{"compound": "PPb", "space_group": "No. 225", "system": "at 4 GPa", "method": "PBE", "bulk elastic modulus [GPa]": 78}
{"compound": "MnCoC2O6", "space_group": "R-3", "method": "PBEsol", "bulk elastic modulus [GPa]": 115}